Simulation summary

When the tetragonal BiCuCa (100) surface (space group P4/nmm) (11.3 Å thick film) is calculated with GGA-PBEsol, the DOS within ~0.2 eV of E_F is 0.187 states/eV per atom.
When the (010) surface of V5Mn6Si (space group Cmmm) (6.0 Å film) is calculated with r²SCAN (remark: doubtful), the DOS within ~0.2 eV of E_F is 0.743 states/eV per atom, the spin polarization ratio near the Fermi energy is -26.86 % and the maximum site-projected spin moment is 3.429 Bohr magnetons.
We ran r²SCAN on a (100) thin film of InNi2Lu2 (roughly 7 Å in thickness, outermost Lu sites occupied by Y) and found that its DOS within ~0.2 eV of E_F is 0.703 states/eV per atom.
When a (11-20) thin film of SnAuAs (around 8 Å in thickness, indices relative to the ordered structure's axes) is calculated with HLE17, the DOS within ~0.2 eV of E_F is 0.448 states/eV per atom.
We ran r²SCAN on the tetragonal Ga10PdLa2 (101) surface (space group I4/mmm) (8.6 Å thick film) and found that its DOS within ~0.2 eV of E_F is 0.378 states/eV per atom.
When trigonal Pt2RhRu5 (space group P3m1) is calculated with r²SCAN, the DOS within ~0.2 eV of E_F is 0.991 states/eV per atom.
We ran rev-vdW-DF2 on the rhombohedral CuRh4Sc3 (10-10) surface (space group R-3m) (3.8 Å thick film) and found that its DOS within ~0.2 eV of E_F is 0.642 states/eV per atom.
We ran HSE on the orthorhombic Ga2IrO6 (001) surface (space group Pnnm) (12.5 Å thick film) and found that its DOS within ~0.2 eV of E_F is 0.149 states/eV per atom.
When the tetragonal VTa8 (100) surface (space group I4/mmm) (9.7 Å thick film) is calculated with optB88-vdW, the DOS within ~0.2 eV of E_F is 0.876 states/eV per atom.
When the tetragonal Pd2Ge (100) surface (space group I4/mmm) (13.9 Å thick film) is calculated with GGA-PBEsol, the DOS within ~0.2 eV of E_F is 0.421 states/eV per atom.
When tetragonal SnAu8 (space group I4/mmm) is calculated with TASK, the DOS within ~0.2 eV of E_F is 0.267 states/eV per atom.
When a (11-20) thin film of Sn2CuAuPd (slab thickness of about 9 Å, indexed in the ordered cell, Sn atoms nearest the surface replaced with Sb) is calculated with HSEsol, the DOS within ~0.2 eV of E_F is 0.248 states/eV per atom.
We ran HSE on a (100) thin film of AgAuPd (around 9 Å in thickness, indices relative to the ordered structure's axes) and found that its DOS within ~0.2 eV of E_F is 0.245 states/eV per atom.
We ran LDA on the (010) surface of CoCu2Al4 (space group Cm) (6.9 Å film) and found that its DOS within ~0.2 eV of E_F is 0.574 states/eV per atom.
When tetragonal Ni2CeAs2 (space group P4/nmm) is calculated with HSE, the DOS within ~0.2 eV of E_F is 0.524 states/eV per atom.
When the (010) surface of V9Ir (space group C2/m) (8.4 Å film) is calculated with GGA-PBEsol, the DOS within ~0.2 eV of E_F is 1.211 states/eV per atom.
We ran r²SCAN on a (100) thin film of Zn3Pt (slab thickness of about 8 Å) (remark: doubtful) and found that its DOS within ~0.2 eV of E_F is 0.237 states/eV per atom.
When the orthorhombic WNbB (001) surface (space group Cmcm) (7.9 Å thick film) is calculated with MGGAC, the DOS within ~0.2 eV of E_F is 0.555 states/eV per atom.
We ran HSE on the rhombohedral ZrHf3N3 (11-20) surface (space group R3m) (4.8 Å thick film) (remark: doubtful: the average over energy may be far from the value at the Fermi level itself, and can even change the other way) and found that its DOS within ~0.2 eV of E_F is 0.416 states/eV per atom.
When the rhombohedral CuAg3 (11-20) surface (space group R-3m) (4.2 Å thick film) is calculated with GGA-PBEsol, the DOS within ~0.2 eV of E_F is 0.300 states/eV per atom.
When a (100) film of Ru4Ir4Co (about 8 Å thick (on the ordered crystal's own axes), with Pt for the outermost Ir) is calculated with MS-B86bl, the DOS within ~0.2 eV of E_F is 0.974 states/eV per atom, the spin polarization ratio near the Fermi energy is -7.35 % and the maximum site-projected spin moment is 1.804 Bohr magnetons.
When the tetragonal CoRhSrAs2 (100) surface (space group I-4m2) (7.8 Å thick film) is calculated with r²SCAN, the DOS within ~0.2 eV of E_F is 0.469 states/eV per atom.
We ran r²SCAN on the rhombohedral Sc2MgO (11-20) surface (space group R3m) (6.4 Å thick film) and found that its DOS within ~0.2 eV of E_F is 0.863 states/eV per atom.
When tetragonal Cu2AuMg (space group I4/mmm) is calculated with HSE, the DOS within ~0.2 eV of E_F is 0.241 states/eV per atom and the average v_F is 13.60 10⁵ m/s.